Within HISS+SOC, InAl2PSb2 (Cm) is found to have a computed E$_g$ of 0.4 eV.